Computed values

r2SCAN on HSE06 geometries predicts that the Pd_C defect in diamond (carbon) (S = 1/2 center, net charge +1, symmetry ~C3v) has a total net spin on carbon atoms of 0.81 electrons and a total net spin on palladium atoms of 0.20 electrons.

DD-PBE0 on HSE06 geometries gives vanadium (V, which isn't a vacancy) on Si's site next to interstitial C in 4H-SiC (P63mc) (4H polytype, charge 0, spin 1/2, on the quasi-cubic site of Si, about Cs symmetry) a total net spin on carbon atoms of 0.22 electrons, a total net spin on silicon atoms of 0.13 electrons and a total net spin on vanadium atoms of 0.65 electrons.